Computed values

Compound	Space group	Theory	Result
PdPt3Si2	Pmc21	r²SCAN	states at the Fermi level 0.16 per eV per atom
C5H8Cl3MnNO	P21/c	r2SCAN+rVV10 shifted to the HSE06 gap	onset of direct absorption at 1 per μm 3.21 eV; computed onset above band gap 0.00 eV; onset of direct absorption at 10 per μm 5.71 eV; direct absorption at 589 nm 0.00 per μm; efficiency of an ideal solar cell 0.5 μm thick by direct absorption 2.2 %
MgRu2Ge	Cmcm	r²SCAN	volume 14.8 Å³/atom
C12H11N3O2	P-1	r2SCAN+rVV10	mean electron effective mass 6.90 m_e
Mg2RhO2(BO3)	Pbam	HSE	computed band gap 3.54 eV
Ti5P3	P63/mcm	r²SCAN	log moment slope with log volume 5.58; hydrostatic bulk modulus 156 GPa
PuTiF7	P21	r2SCAN+U	mean Bader charge (Pu) 2.43 e; mean Bader charge (Ti) 2.60 e; mean Bader charge (F) -0.72 e
Zr5Sb3O	P63/mcm	r²SCAN	states at the Fermi level per eV per atom of its element (Zr 4d) 0.62; states at the Fermi level per eV per atom of its element (Sb 5s) 0.013; states at the Fermi level per eV per atom of its element (Sb 5p) 0.082; states at the Fermi level per eV per atom of its element (O 2p) 0.045